the reaction MoO2I2* + Si* → MoO2I* + SiI* on Mo(110) precovered with 10.7 Si per nm², 1.12 nm² cell | optB88-vdW//rev-vdW-DF2 (remark: the same calculation in rev-vdW-DF2 missed its lab check on clean surfaces' barriers; a lower path, on which other bonds change too, may exist; only an estimate, as no saddle converged; a reactant or product has no intact minimum; further bonds break past the saddle) | transition-state destabilisation relative to the clean surface, both energies referenced to the gas (positive = less stable): 2.77 eV
α-quartz SiO2 (No. 154), Ga_Si-K_i complex, charge +1, spin 1/2, about C1 symmetry, nucleus: O with 1 Si at 1.69 Å and 1 Ga at 1.93 Å, with the most spin | DD-PBE0 on HSE06 geometries (remark: HSE06, which gave the structure, may spread the hole too far) | ¹⁷O isotropic hyperfine coupling constant: -62.7 MHz | axial component of the ¹⁷O hyperfine tensor, (A∥ − A_iso)/2: -128 MHz | ¹⁷O C_Q: -13.1 MHz | spin-up minus spin-down electron count in the atom's Voronoi cell: 0.828 electrons
Ge(100)-2×1 with the dangling bond of every dimer atom saturated by one Br, etch step (*Ge)2(*GeBr)GeBr + H2O(g) → (*Ge)2GeBr(OH) + *GeHBr (H2O breaking the Ge-Ge dimer bond), simulation cell of 1.28 nm² | HSE06-D3(BJ)//r²SCAN+rVV10 with a ωB97M-V cluster correction (remark: not checked against measurements) | E_ads = E(surface + reactant) − E(surface) − E(reactant): -0.46 eV | energy of reaction (infinitely separated reactants to product): 1.00 eV
interstitial F in the subsurface of Ni/Si-terminated NiSi(010), axes b < a < c, 1.7 F atoms/nm², most stable site 2.15 to 4.3 Å deep | rev-vdW-DF2 | perpendicular height of fluorine measured from the outermost atoms of the clean surface: -2.35 Å | closest fluorine–silicon contact distance: 1.67 Å | q_Bader(F): -0.92 e
rearranged form of bare β-Si3N4(0001), after adsorbing 4.0 H per nm², reaction 1/2 H2(g) → H(surface), 1.50 nm² cell | RPBE//r²SCAN+rVV10 (remark: not checked against measurements; its edge-sharing tetrahedra may be unusually reactive) | mean ΔE_rxn from zero up to this coverage: -1.24 eV | mean reaction energy between 2.7 nm⁻² and this coverage: -1.24 eV
amorphous indium gallium zinc oxide with an atomic ratio of In:Ga:Zn = 3:1:2, O atom (bonded to 1 In and 3 Zn; 3.04 Å from the defect) at an O vacancy holding one H (charge +1; as H on metal; the missing O was bonded to 1 In and 2 Zn; nearest metals Zn at 1.9 Å, Zn at 2.0 Å, In at 2.1 Å, In at 3.3 Å and Ga at 3.4 Å) | r2SCAN meta-GGA (remark: such values missed their lab check; a learned potential made the glass) | ¹⁷O NMR quadrupolar coupling parameter C_Q: 2.90 MHz | quadrupolar asymmetry: 0.68
Ir(CH2CHCH2)3 adsorbed on Ir(211) already carrying 5.5 H adatoms per square nanometre, in-plane cell area 1.82 nm² | RPBE//rev-vdW-DF2 (remark: the same calculation in rev-vdW-DF2 missed its lab check on clean surfaces) | E_ad (negative = bound): -0.66 eV | ΔΔE_ads vs. clean surface (positive = weaker binding): 2.19 eV
the reaction HCN* → CN* + H* on Rh(100) | rev-vdW-DF2 | d(C–H) at the transition state for the bond being cleaved: 1.50 Å | ν_imag of the transition state (magnitude, slab frozen): 765 1/cm | net Bader charge of the adsorbate at the transition state: -0.60 e | zero-point energy contribution to the forward activation barrier: -0.13 eV
CuAu-type In0.5Ga0.5As, Si_Ga-Va_As complex, layer-by-layer In/Ga ordering on (001) in place of the nearly random real alloy, charge q = 0, Cs-symmetric | r2SCAN meta-GGA | average Si–As bond length (3 bonds of the defect Si, 64-site supercell, single k-point): 2.471 Å | total magnetic moment (spin contribution): 0 μ_B
hydroxylated α-Al2O3(0001), with 15.3 bridging OH per nm², reaction O-H* + SnCl4 → O-SnCl3* + HCl (first ligand exchange), 1.37 nm² cell | r²SCAN+rVV10 | Δμ_z per cell (z outward, surface after the step minus surface before, any gaseous product removed): -1.18 e Å
freestanding (101)-oriented HfO2 thin film 8 cation layers thick, cut from the ferroelectric orthorhombic Pca2_1 phase, [001] polar axis, 1×2 in-plane cell, 1 OH⁻ per 73 Å² cell bound to the positive side, each balanced by one H⁺ bound to the negative side | r²SCAN on r²SCAN+rVV10 geometries (remark: not checked against measurements; includes the effect of the field from its faces' net charge; the bare film is only metastable) | ΔE per surface charge pair added by H2O uptake, vs. the bare slab (negative if favorable): -3.889 eV
amorphous SnO2, one H2O molecule | transition-state theory on r²SCAN on r²SCAN+rVV10 geometries (remark: not checked against measurements; a learned potential made the glass; for the intact gas, which may also react with the glass; may be too low, as a cell with no path isn't counted; uncertain by an order of magnitude or more; a real film may be far more permeable; in some cells the barrier is only a lower bound for its path) | decadic logarithm of the gas permeability coefficient in mol/(m s Pa), dilute gas at 200 °C, median from a single cell: -46.8 | decadic logarithm of the gas permeability coefficient in mol/(m s Pa), dilute gas at 400 °C, median from a single cell: -37.8
sphalerite-structure BeO:Mg (41.7 at.% of cations), no applied stress, one SQS realization with cell contents Be28Mg20O48 | r²SCAN+rVV10 | ECN(Be): 3.9 | mean bond distance of Be to its bonded neighbours: 1.680 Å | ECN(Mg): 4.0 | mean bond distance of Mg to its bonded neighbours: 1.929 Å | ECN(O): 3.4 | mean bond distance of O to its bonded neighbours: 1.736 Å
ordered Ga0.75Al0.25P (No. 215), Bi_Ga, atomically ordered alloy | HSE06 hybrid DFT (remark: a further charge may be stable) | most positive stable charge: 2 e | lower end of the stable charge-state range: 0.00 e
substitutional vanadium on an tungsten site in a-W36Si14N50, arithmetic mean over sites | PBEsol on r²SCAN geometries (remark: not checked against measurements; a learned potential made the glass; some hops differ from the host atom's; sites were chosen for an easy hop of the host's atom) | E_b(solute–V_W), neighbouring pair, positive for attraction: -0.14 eV
Ru(0001), with a quarter layer of O in hcp hollows (2×2), recoil ejection of O from the surface, θ = 25° from the outward normal, φ random over open azimuths, highest atom O with 3 O-Ru surface bonds, 1.01 nm² cell, T = 0 K | PBEsol on r²SCAN geometries (remark: the same calculation in r2SCAN missed its lab check on differences between elements' cohesive energies) | unrelaxed binding energy of O (cost of removal as a neutral atom, all atoms fixed): 6.68 eV